DFT (r2SCAN) gives Pmmn Cu3Al(100) with a flat, clean surface (primitive surface cell, with the a axis shorter than b) a first-to-second-layer spacing relaxation, Δd_12 (contraction negative) of 0.5 %.
DFT (r2SCAN) gives Al/Nb-terminated A15 Nb3Al(100) with a flat, clean surface (primitive surface cell) a first-to-second-layer spacing relaxation, Δd_12 (contraction negative) of -17.2 %.